First-principles data

CuAl$_2$O$_4$ spinel, uniaxial strain ε = +0.5% along [001] by r²SCAN -> calculated density 4.595 g/cm^3, average nearest-neighbour interatomic distance 1.909 Å, shortest center-to-vertex distance in the Al coordination polyhedron 1.903 Å, largest Al–ligand distance in the first coordination shell 1.909 Å, avg. transverse strain ε$_T$ -0.356 % [expt.: unstrained CuAl2O4 (spinel, Fd-3m): density 4.625 g/cm³ (X-ray density)]
In$_3$Al$_2$BSb$_6$ (space group P3m1) by r²SCAN -> calculated density 5.174 g/cm^3, average nearest-neighbour interatomic distance 2.636 Å, unit-cell parameter a 4.406 Å, lattice parameter c 21.76 Å, average distance from the Sb site to its first coordination shell 2.701 Å